Calculations on an Y substitutional on Si in beta-silicon nitride (P63/m, hexagonal) (net spin 2 μB at charge +1 and 1 μB at charge 0) with HSE06 (remark: it has rearranged away from the named sites; such values missed their lab check) yield a reorganisation energy λ for q = +1, starting at the q = 0 equilibrium geometry of 0.69 eV, a mean number of phonons emitted (Huang–Rhys factor) on relaxing in charge state +1 from the charge 0 geometry of 12, an effective phonon energy ħΩ in charge state +1, along the +1/0 configuration coordinate of 48 meV, a reorganisation energy λ for q = 0, starting at the q = +1 equilibrium geometry of 0.89 eV, a mean number of phonons emitted (Huang–Rhys factor) on relaxing in charge state 0 from the charge +1 geometry of 14 and an effective phonon energy ħΩ in charge state 0, along the +1/0 configuration coordinate of 55 meV.